{"compound": "MoH2(EtCp)2 adsorbed on Mo(110) precovered with 9.1 NH per nm²", "system": "simulation cell of 1.75 nm² in the surface plane", "method": "rev-vdW-DF2", "remark": "the layer rearranges into a higher form than its reference, and a lower one may exist; an adsorbate's ring lies on the surface, and has nearly left its metal; the layer has a lower arrangement that the search missed", "d_min(Mo_ads-Mo_surf) [Å]": 2.62, "shortest C-Mo distance (adsorbate C, surface Mo) [Å]": 2.22, "shortest H-Mo distance (adsorbate H, surface Mo) [Å]": 1.96, "maximum C–C bond distance in the adsorbate [Å]": 1.53, "largest Mo-C bond length inside the adsorbate [Å]": 2.39, "largest Mo-H bond length inside the adsorbate [Å]": 1.90}